| Crystal | Symmetry | Functional | Calculated band gap [eV] | measured |
|---|---|---|---|---|
| titanium chromium beryllium boride (TiCrBeB) | Pmmn, orthorhombic | DFT-r2SCAN | 0.00 | - |
| CsScS2 | I-42d | DFT-HSE06 | 3.95 | - |
| silver tantalum oxide (AgTaO₃) | Cmcm, orthorhombic | DD-r²SCANH with spin-orbit coupling | 3.86 | - |
| francium tin sulfide (Fr₄Sn₂S₅) | Cm, monoclinic | DFT-r2SCAN | 2.47 | - |
| lithium barium antimonide (LiBaSb) | Amm2, orthorhombic | HSEsol | 0.54 | - |
| Si2SeS3 | F222 | r²SCANh | 2.73 | - |
| cesium bismuth fluoride (CsBiF₆) | R-3, rhombohedral | DFT-PBE | 3.02 | - |
| MgCdSn | F-43m | DFT-HSE06 | 0.00 | - |
| CoFeO2(OH)2 | Pm | r²SCAN+rVV10 | 1.29 | - |
| CsCr₅Te₂S₆ | C2/m, monoclinic | DFT-r2SCAN | 0.56 | - |
| potassium lithium cobalt sulfide (KLiCoS₂) | P2₁/c, monoclinic | DFT-r2SCAN | 1.33 | - |
| lithium cobalt nitride (LiCoN) | Pnma, orthorhombic | DFT-HSE06 | 1.12 | - |
| NaB₃C | Pnma, orthorhombic | DFT-HSE06 | 1.78 | - |
| sodium iron sulfide (Na₃Fe₂S₄) | P-1, triclinic | DFT-r2SCAN | 1.27 | - |
| beryllium nickel sulfide (Be₂NiS₃) | P4₂/mmc, tetragonal | DFT-HSE06 | 2.51 | - |
| CuSe₃Br | Pmna, orthorhombic | HSEsol | 2.00 | CuSe3Br (phase not stated): optical gap = 2.0 eV (single crystal, 298 K, approximate value, spectral reflectance) |